compound  case  theory  remark  q_As (IAO, ground state) [e]
Al2O3/As-terminated In0.5Ga0.5As(001)  As atom (bonded to 1 Ga at 2.49 Å, 1 As at 2.50 Å and 1 In at 2.63 Å; 0.0 Å from the defect's centre; 1.0 Å into the In0.5Ga0.5As from the interface) at an As dangling bond (backed by one As, one Ga and one In) (charge -1; 1.0 Å into the In0.5Ga0.5As from the interface) in a stack  HSE06  one small model of the interface; the alloy is an ordered stand-in  -0.14